FeNi in I41/amd was studied in PBEsol, where its density of states within about 0.2 eV of the Fermi energy equals 1.026 states/eV per atom, its mean magnitude of the group velocity on the Fermi surface equals 2.552 10⁵ m/s, its spin polarization P close to the Fermi level equals -65.72 %, its maximum local spin moment equals 2.548 μB, its intraband plasma frequency ωp (isotropic average) equals 5.858 eV and its Drude ħω_p (ab-plane component) equals 5.763 eV. In experiments on Fe0.5Ni0.5 (alloy, Fm-3m), the ordered moment is 2.54 μB (single crystal, for Fe, 300 K, disordered, neutron scattering).

Within r2SCAN, WPBr in P-6m2 is found to have a density of states within about 0.2 eV of the Fermi energy of 0.838 states/eV per atom.

Within RPBE, AgRu2Ta in Fm-3m is found to have a density of states within about 0.2 eV of the Fermi energy of 1.375 states/eV per atom and a mean magnitude of the group velocity on the Fermi surface of 2.843 10⁵ m/s.

V2S3Se in P3m1 (cell parameters taken from Hf2S3Se) was studied in PBEsol (remark: doubtful), where its density of states within about 0.2 eV of the Fermi energy equals 0.542 states/eV per atom and its spin polarization P close to the Fermi level equals 0.24 %.

Within PBEsol, PbGe7 in Pmm2 (+3% shear, axes [100] and [010]) is found to have a density of states within about 0.2 eV of the Fermi energy of 0.082 states/eV per atom, an elastic strain energy of 1.794 meV/atom and a stress in shear of 0.770 GPa.

Ca3Hf3Al2C2 in P-4m2 (-0.5% uniaxial strain along [110]) was studied in PBE, where its density of states within about 0.2 eV of the Fermi energy equals 0.338 states/eV per atom, its elastic strain energy equals 0.274 meV/atom and its applied uniaxial stress (σ > 0 for tension) equals -0.826 GPa.

TaHfO4 in R-3m was studied in r2SCAN, where its density of states within about 0.2 eV of the Fermi energy equals 0.891 states/eV per atom.

Within LDA (VWN), VHf2Y in Pmm2 is found to have a density of states within about 0.2 eV of the Fermi energy of 1.195 states/eV per atom, a mean magnitude of the group velocity on the Fermi surface of 2.116 10⁵ m/s, a spin polarization P close to the Fermi level of 18.18 % and a maximum local spin moment of 1.252 μB.

FeRe2CSn in P4/mmm was studied in PBEsol (remark: not the ground state), where its density of states within about 0.2 eV of the Fermi energy equals 0.955 states/eV per atom, its spin polarization P close to the Fermi level equals -40.54 % and its maximum local spin moment equals 1.214 μB.

NbZrGe4 in F222 (cell parameters taken from TiNbGe4) was studied in PBEsol, where its density of states within about 0.2 eV of the Fermi energy equals 0.282 states/eV per atom.

InAgS2 in R-3m (cell parameters taken from AgBiS2) was studied in PBEsol (remark: doubtful), where its density of states within about 0.2 eV of the Fermi energy equals 0.122 states/eV per atom.

ReVS2Te2 in P-6m2 ((0001)-plane biaxial strain: -1.5%) was studied in r2SCAN+rVV10, where its density of states within about 0.2 eV of the Fermi energy equals 0.476 states/eV per atom.

Zr2AlN in P63/mmc (+2.4% biaxial strain in the (0001) plane) was studied in TPSS, where its density of states within about 0.2 eV of the Fermi energy equals 0.392 states/eV per atom.

Within r2SCAN, C15 V2Zr ((001)-plane biaxial strain: -1.2%) is found to have a density of states within about 0.2 eV of the Fermi energy of 2.051 states/eV per atom, an elastic strain energy of 0.258 meV/atom and a mean in-plane stress σ∥ (positive = tensile) of -0.031 GPa.

Within PBEsol, InHgPt in P3m1 ((0001)-plane biaxial strain: -1.2%) is found to have a density of states within about 0.2 eV of the Fermi energy of 0.394 states/eV per atom, an elastic strain energy of 2.417 meV/atom and a mean in-plane stress σ∥ (positive = tensile) of -1.472 GPa.

Within PBEsol, NiPtV in C2/c (ε_biax = +2.4% in the (001) plane, all other strains zero) is found to have a density of states within about 0.2 eV of the Fermi energy of 0.815 states/eV per atom, an elastic strain energy of 25.61 meV/atom and a mean in-plane stress σ∥ (positive = tensile) of 12.80 GPa.

Within r2SCAN, a 2D form of VMoS4 is found to have a density of states within about 0.2 eV of the Fermi energy of 0.476 states/eV per atom.

Ru2Pt in P63/mmc (on the lattice of Ru2Ni) was studied in PBEsol, where its density of states within about 0.2 eV of the Fermi energy equals 0.973 states/eV per atom, its intraband plasma frequency ωp (isotropic average) equals 7.827 eV, its Drude ħω_p (ab-plane component) equals 7.977 eV, its bare c-axis plasma frequency ωp,c equals 7.518 eV, its orientation-averaged ρλ product equals 4.721 10⁻¹⁶ Ω m² and its in-plane ρλ product equals 4.683 10⁻¹⁶ Ω m².

Within LDA, VNbHfSi6 in P2 is found to have a density of states within about 0.2 eV of the Fermi energy of 0.279 states/eV per atom.

GeSi3C3Sn in P3m1 was studied in LDA, where its density of states within about 0.2 eV of the Fermi energy equals 0.166 states/eV per atom.

Within PBE, PbGaAu2Li4 in R3m ((10-10)-plane biaxial strain: -3%) is found to have a density of states within about 0.2 eV of the Fermi energy of 0.286 states/eV per atom, an elastic strain energy of 8.196 meV/atom and a mean in-plane stress σ∥ (positive = tensile) of -2.396 GPa.

Within PBE, YbMn2Sb2 in P-3m1 (-3% biaxial strain in the (0001) plane, other dimensions held) (remark: doubtful: the average over energy may be far from the value at the Fermi level itself, and can even change the other way) is found to have a density of states within about 0.2 eV of the Fermi energy of 0.826 states/eV per atom.

Within PBE+D3(BJ), 1T-TaSe2 is found to have a density of states within about 0.2 eV of the Fermi energy of 0.482 states/eV per atom and a mean magnitude of the group velocity on the Fermi surface of 5.718 10⁵ m/s.

Within r2SCAN, Pd2PbO3 in Cmmm (at 4 GPa) is found to have a density of states within about 0.2 eV of the Fermi energy of 0.559 states/eV per atom.

Within r2SCAN, PtAgCuAl in Pmmm (-1.6% uniaxial strain along [010]) is found to have a density of states within about 0.2 eV of the Fermi energy of 0.349 states/eV per atom, a mean magnitude of the group velocity on the Fermi surface of 7.682 10⁵ m/s, an elastic strain energy of 0.519 meV/atom and an applied uniaxial stress (σ > 0 for tension) of -0.538 GPa.

Within r2SCAN, AlCuRuNb in Pmmm ((001)-plane biaxial strain: +0.8%) is found to have a density of states within about 0.2 eV of the Fermi energy of 0.450 states/eV per atom, a mean magnitude of the group velocity on the Fermi surface of 5.459 10⁵ m/s, an elastic strain energy of 2.254 meV/atom and a mean in-plane stress σ∥ (positive = tensile) of 3.321 GPa.

Within LDA, CaBaSi4 in P2/m is found to have a density of states within about 0.2 eV of the Fermi energy of 0.229 states/eV per atom.

AgSbBr4 in R-3m was studied in PBE+D3(BJ) (remark: doubtful), where its density of states within about 0.2 eV of the Fermi energy equals 0.502 states/eV per atom.

Within PBEsol+SOC, TaW in Cmmm (-3% uniaxial strain along [010]) is found to have a density of states within about 0.2 eV of the Fermi energy of 0.745 states/eV per atom and a mean magnitude of the group velocity on the Fermi surface of 6.277 10⁵ m/s.

Within revTPSS, HfZrC2 in P4/mmm is found to have a density of states within about 0.2 eV of the Fermi energy of 0.143 states/eV per atom.

CuBiTe2 in P3m1 was studied in LDA, where its density of states within about 0.2 eV of the Fermi energy equals 0.361 states/eV per atom.

Within PBEsol, Ni2FeMn in I-4m2 (under uniaxial strain of +0.75% in the [100] direction) (remark: not the ground state; doubtful: the cells may be in different spin or electronic states, so their differences needn't come from the stated change) is found to have a density of states within about 0.2 eV of the Fermi energy of 0.949 states/eV per atom, a mean magnitude of the group velocity on the Fermi surface of 2.381 10⁵ m/s, a spin polarization P close to the Fermi level of -20.73 %, a maximum local spin moment of 3.035 μB, an elastic strain energy of 5.146 meV/atom and an applied uniaxial stress (σ > 0 for tension) of 0.169 GPa.